Simulation summary

compound, case, theory, remark, result
amorphous Al2O3 with 7.2 OH per nm², "reaction Ru(tmm)(CO)3 → Ru(tmm)(CO)2* + CO (Ru(tmm)(CO)3 = tricarbonyl(trimethylenemethane)ruthenium) at a full inhibitor layer of acetic acid (bound by AcOH + OH* → C2H3O2* + H2O; 5.4 per nm²), less one molecule per cell,, 1.11 nm² cell, gas at 10 Pa", transition-state theory on optB88-vdW//r2SCAN+rVV10, "not checked against measurements; from a constrained structure, not a true saddle; one patch of a glass that a learned potential made; the final products' energy is unknown; the reference layer relaxed to a lower form; the slab has a lower form; with estimated vibrations", "log10 of the net rate per site in s⁻¹, ignoring competing reactions (150 °C) -30.6; log10 of the net rate per site in s⁻¹, ignoring competing reactions (250 °C) -24.8; log10 of the net rate per site in s⁻¹, ignoring competing reactions (350 °C) -20.9"
a-SiO2 slab with 4.1 surface OH per nm², "reaction [C4H10O2Si]H* + HfCp(NMe2)3 → [C4H10O2Si]Hf(C5H5)(NMe2)2* + HNMe2 (HfCp(NMe2)3 = (cyclopentadienyl)tris(dimethylamido)hafnium) at a full inhibitor layer of butyltrihydroxysilane (bound by Si(nBu)(OH)3 + H* → SiC4H11O2* + H2O; 2.8 per nm²), cell footprint 1.45 nm², gas pressure set to 10 Pa", transition-state theory on optB88-vdW//r2SCAN+rVV10, "not checked against measurements; from a constrained structure, not a true saddle; one patch of a glass that a learned potential made; the slab has a lower form; the true top may be higher; with estimated vibrations", "log10 of the net rate per site in s⁻¹, ignoring competing reactions (150 °C) 1.3; log10 of the net rate per site in s⁻¹, ignoring competing reactions (250 °C) 0.2; log10 of the net rate per site in s⁻¹, ignoring competing reactions (350 °C) -0.7"
clean Ru(0001), "reaction RuCpEt(CO)2 → Ru(C5H5)Et(CO)* + CO* (RuCpEt(CO)2 = dicarbonyl(cyclopentadienyl)(ethyl)ruthenium) at a full inhibitor layer of acetic acid (bound by AcOH → C2H3O2* + ½ H2; 7.6 per nm²), cell footprint 1.57 nm², gas pressure set to 10 Pa", transition-state theory on rev-vdW-DF2//r2SCAN+rVV10, "not checked against measurements; a surface atom is drawn up, over an unknown barrier; from a constrained structure, not a true saddle; the final products' energy is unknown; the top may be a constrained point on the way into the layer; with estimated vibrations", "log10 of the net rate per site in s⁻¹, ignoring competing reactions (150 °C) -59.0; log10 of the net rate per site in s⁻¹, ignoring competing reactions (250 °C) -48.3; log10 of the net rate per site in s⁻¹, ignoring competing reactions (350 °C) -41.0"
amorphous HfO2 with 6.7 OH per nm², "reaction O-H* + HfCp2Me2 → O-Hf(C5H5)2Me* + CH4 (HfCp2Me2 = bis(cyclopentadienyl)dimethylhafnium) at a full inhibitor layer of aniline (bound by aniline + OH* → C6H6N* + H2O; 4.2 per nm²), less one molecule per cell,, 1.19 nm² cell, gas at 10 Pa", transition-state theory on rev-vdW-DF2//r2SCAN+rVV10, "not checked against measurements; a surface atom is drawn up, over an unknown barrier; one patch of a glass that a learned potential made; with estimated vibrations", "log10 of the net rate per site in s⁻¹, ignoring competing reactions (150 °C) -19.6; log10 of the net rate per site in s⁻¹, ignoring competing reactions (250 °C) -16.4; log10 of the net rate per site in s⁻¹, ignoring competing reactions (350 °C) -14.2"
a-Si3N4 surface bearing 4.3 NH2 groups and 4.3 NH groups per nm², "reaction MeSO3H → O3SMe* + H* (by O-H scission, opening one of the surface's Si-N bonds; MeSO3H = methanesulfonic acid), cell footprint 1.16 nm², gas pressure set to 10 Pa", transition-state theory on rev-vdW-DF2//r2SCAN+rVV10, "this method missed its lab check on sticking probabilities; a higher saddle may lie on the way; its edge-sharing tetrahedra may be unusually reactive; one patch of a glass that a learned potential made; the product can fall back, so it assumes a further step that takes 1 s; the slab has a lower form; with estimated vibrations", "log10 of the net rate per site in s⁻¹, ignoring competing reactions (150 °C) -0.5; log10 of the net rate per site in s⁻¹, ignoring competing reactions (250 °C) -3.0; log10 of the net rate per site in s⁻¹, ignoring competing reactions (350 °C) -4.7; log10 of the net rate per site in s⁻¹, ignoring competing reactions (450 °C) -6.0"
clean W(110), "reaction [C6H5N]H* + HfCp2Cl2 → [C6H5N]Hf(C5H5)2Cl* + HCl (HfCp2Cl2 = dichlorobis(cyclopentadienyl)hafnium) at a full inhibitor layer of aniline (bound by aniline → C6H6N* + ½ H2; 2.0 per nm²), cell footprint 1.48 nm², gas pressure set to 10 Pa", transition-state theory on optB88-vdW//r2SCAN+rVV10, "not checked against measurements; from a constrained structure, not a true saddle; with estimated vibrations", "log10 of the net rate per site in s⁻¹, ignoring competing reactions (150 °C) -0.6; log10 of the net rate per site in s⁻¹, ignoring competing reactions (250 °C) -0.8; log10 of the net rate per site in s⁻¹, ignoring competing reactions (350 °C) -0.9"
bare (100) face of TiN, "reaction PhCOOH → C7H5O2* + H* (by O-H scission, with the H going to the surface's N; PhCOOH = benzoic acid), cell footprint 1.16 nm², gas pressure set to 10 Pa", transition-state theory on r2SCAN+rVV10, "this method missed its lab check on sticking probabilities; a structure isn't fully relaxed; the path was followed in a higher electronic state; the product can fall back, so it assumes a further step that takes 1 s", "log10 of the net rate per site in s⁻¹, ignoring competing reactions (150 °C) 3.9; log10 of the net rate per site in s⁻¹, ignoring competing reactions (250 °C) 3.3; log10 of the net rate per site in s⁻¹, ignoring competing reactions (350 °C) 2.7; log10 of the net rate per site in s⁻¹, ignoring competing reactions (450 °C) 1.0"
bare Cu(111), "reaction Hf(NMe2)4 → C8H23HfN4* + H* (by C-H scission; Hf(NMe2)4 = tetrakis(dimethylamido)hafnium) at a full inhibitor layer of trichloro(propyl)silane (bound by Si(nPr)Cl3 → SiC3H7Cl2* + Cl*; 2.0 per nm²), less one molecule per cell,, 1.48 nm² cell, gas at 10 Pa", transition-state theory on optB88-vdW//r2SCAN+rVV10, "not checked against measurements; assumes that the H is carried off; the inhibitors move aside, over an unknown barrier; with estimated vibrations", "log10 of the net rate per site in s⁻¹, ignoring competing reactions (150 °C) 1.1; log10 of the net rate per site in s⁻¹, ignoring competing reactions (250 °C) 1.5; log10 of the net rate per site in s⁻¹, ignoring competing reactions (350 °C) 0.4"